According to DD-RSH-CAM, Ta on the As site in alpha-arsenic triselenide (4e position, CN = 3 (Se), average neighbour distance 2.42 Å) (remark: this charge state isn't settled) has a shortest Ta–Se separation, defect charge -1 of 2.38 Å, an off-centre displacement of the Ta atom at charge -1 of 0.99 Å, a shortest Ta–Se separation, defect charge -2 of 2.50 Å and an off-centre displacement of the Ta atom at charge -2 of 0.89 Å.
At the DD-RSH-CAM level, Ta on the Zn site in zinc selenide shows a shortest Ta–Se separation, defect charge 0 of 2.50 Å and an off-centre displacement of the Ta atom at charge 0 of 0.32 Å.